Computed values

- SnAl2GaRhSc3Ge (Pm): hybrid DFT (HSE06) electronic DOS in a window of about ±0.4 eV centered on the Fermi energy 0.262 states/eV per atom
- Ta3O8 (Pmma), +1.5% uniaxial strain along [010]: optB88-vdW calculated energy band gap 0.0 eV
- ordered Cd0.25Zn0.75O (R-3m), +2% biaxial strain in the (0001) plane: DFT (r2SCAN) atomic volume 11 Å3/atom
- Cr2Sc2CSi2 (C2/m), +2% uniaxial strain along [001]: DFT (PBEsol) atomic volume 14 Å3/atom
- MoSSe, 2D sheet: DFT (PBEsol) calculated smallest direct gap 1.706 eV
- GaB4N2P3 (R3m): GFN1-xTB (tight binding) atomic volume 11 Å3/atom
- Ag3ZnCd6Sr (Amm2): r2SCAN+D3(BJ)-ATM atomic volume 22 Å3/atom
- TiPbC2 (P3m1): r2SCAN+rVV10 electronic DOS in a window of about ±0.4 eV centered on the Fermi energy 0.245 states/eV per atom
- Bi2Sr2O2Se3 (C2/m), at 4 GPa: hybrid DFT (HSE06) calculated energy band gap 1.5 eV
- Ni4CoFe (P2_1/m): DFT (r2SCAN) formation enthalpy -0.1 eV per atom
- Al5Ni4Ta (P4/mmm): DFT (r2SCAN) atomic volume 13 Å3/atom
- Cd2Al3GaS8 (C2): hybrid DFT (HSE06) mean bond length between the S site and its 3 nearest neighbours 2.360 Å
- TiMnSb2 (P-3m1): DFT (r2SCAN) polycrystalline longitudinal sound velocity 4.443 km s⁻¹, transverse elastic wave velocity in the polycrystal 2.570 km s⁻¹, Debye temperature from elastic constants 303.8 K
- gadolinium oxychloride (GdOCl) (P4/nmm), +1.5% uniaxial strain along [001]: GAM largest atomic spin magnetic moment 6.740 Bohr magnetons, strain energy 0.106 meV/atom, uniaxial stress σ (positive in tension) 0.402 GPa
- LuBaTe2Br (P4/mmm): DFT (PBEsol) effective mass of electrons 0.21 m_0
- CoV (Pm-3m), +3% uniaxial strain along [111], other dimensions held: r2SCAN+SOC electronic DOS in a window of about ±0.2 eV centered on the Fermi energy 0.531 states/eV per atom, largest atomic spin magnetic moment 1.509 Bohr magnetons, largest magnitude of the atomic orbital moment μL 0.041 Bohr magnetons
- In3LiRh2Y3 (P-62m): DFT (r2SCAN) formation enthalpy -0.7 eV per atom
- manganese carbodiimide (MnCN2) (P6_3/mmc): DFT (PBEsol) (remark: not the ground state) atomic volume 11 Å3/atom
- ordered Cs0.5K0.5PbAs (P3m1): WC calculated energy band gap 0.5 eV
- GaBN2 (R3m): DFT (r2SCAN) bulk elastic modulus 251 GPa
- BiInRb2Br6 (Fm-3m): DFT (r2SCAN) effective mass of electrons 0.14 m_0
- ordered Sn0.5Ge0.5Bi2Se4, 2D sheet: DFT (LDA) (remark: doubtful) work function Φ 5.7 eV
- Ni3CoZr4Ge4 (I-42m): DFT (PBEsol) formation enthalpy -0.8 eV per atom
- IrMo (Pnma): MS1 electronic DOS in a window of about ±0.4 eV centered on the Fermi energy 0.764 states/eV per atom